A random distribution of Ru on the Ni sublattice of NiSi (Pnma) (c = 3.1/100 per lattice site, or 6% relative to Ni sites only) was studied in r2SCAN on PBEsol geometries, where its approximate Ni share of the projected DOS at the Fermi level equals 74 %, its approximate Si share of the projected DOS at the Fermi level equals 18 % and its approximate Ru share of the projected DOS at the Fermi level equals 8 %. Within r2SCAN on PBEsol geometries, a random distribution of Cl on the Co sublattice of CoSi$_{2}$ (Fm$\bar{3}$m) (c = 5.8/100 per lattice site, or 17% relative to Co sites only) (remark: many defects may have changed form on relaxing; not fully relaxed) is found to have an approximate Co share of the projected DOS at the Fermi level of 67 %, an approximate Si share of the projected DOS at the Fermi level of 30 % and an approximate Cl share of the projected DOS at the Fermi level of 3 %.